Computed values

Within r2SCAN meta-GGA, an O atom (bonded to 2 In and 1 Zn at 1.97 to 2.08 Å) in InGaZnO₄ quenched into the amorphous state at 270 K ps⁻¹ (non-defective cell, melt-quench realization 1) (remark: such values missed their lab check; a learned potential made the glass) is found to have a ¹⁷O C_Q of 5.69 MHz and a η (EFG) of 0.04.
An O atom (bonded to 3 In; 3.07 Å from the defect) at an O vacancy holding one H (charge -1; as H on metal; the missing O was bonded to 2 In and 1 Ga; nearest metals In at 2.0 Å, In at 2.0 Å, In at 3.4 Å, In at 3.4 Å and In at 3.5 Å) in non-crystalline In-Ga oxide of metal composition In:Ga = 3:1 was studied in HSE06 on r2SCAN geometries (remark: such values missed their lab check; a learned potential made the glass; metals trap two of the electrons, and in HSE06 such forms are almost never as stable as charge +1), where its ¹⁷O C_Q equals 5.66 MHz.
Within r2SCAN meta-GGA, an O atom (bonded to 2 In and 2 Zn at 1.95 to 2.31 Å) in amorphous In-Ga-Zn oxide (In:Ga:Zn = 2:1:2) (defect-free, quenched sample 4) (remark: such values missed their lab check; a learned potential made the glass) is found to have a ¹⁷O C_Q of 3.41 MHz and a η (EFG) of 0.43.
Within LAK on r2SCAN geometries, an O atom (bonded to 2 In and 1 Ga; 2.89 Å from the defect) at interstitial H (charge +1; as a hydroxyl; nearest metals In at 2.5 Å, Ga at 2.5 Å, In at 2.6 Å, Ga at 3.0 Å and Ga at 3.0 Å) in amorphous 1:2:1 indium-gallium-zinc oxide (remark: such values missed their lab check; a learned potential made the glass; includes a lasting rearrangement of the glass) is found to have a ¹⁷O C_Q of 4.63 MHz.
An O atom (neighbours Ga at 1.89 Å (which has 3 O), Zn at 1.98 Å (4 O), Zn at 2.06 Å (5 O), Zn at 2.08 Å (5 O); 2.72 Å from the defect) at an O vacancy (charge 0; the missing O was bonded to 3 Ga; nearest metals Ga at 1.4 Å, Ga at 1.6 Å, Ga at 3.3 Å, Zn at 3.3 Å and Zn at 3.3 Å) in amorphous 1:3:2 indium-gallium-zinc oxide was studied in HSE06 on r2SCAN geometries (remark: such values missed their lab check; a learned potential made the glass), where its ¹⁷O C_Q equals 3.22 MHz and its η (EFG) equals 0.30.
An O atom (bonded to 3 In at 2.07 to 2.17 Å) in amorphous 4:2:3 indium-gallium-zinc oxide (non-defective cell, melt-quench realization 5) was studied in r2SCAN with semicore states (remark: such values missed their lab check; a learned potential made the glass), where its ¹⁷O C_Q equals 4.43 MHz.